Computed values

Task: estimate the HSE06 result for substitutional potassium on the aluminum site in AlAs (remark: this charge state isn't settled).
Answer: closest potassium–arsenic distance, charge state +1 2.95 Å and K off-site displacement, q = +1 1.19 Å

Q: What does DD-RSH-CAM give for K on In's site in zinc-blende InAs (F-43m)?
A: The closest potassium–arsenic distance, charge state 0 is 2.98 Å and the K off-site displacement, q = 0 is 1.45 Å.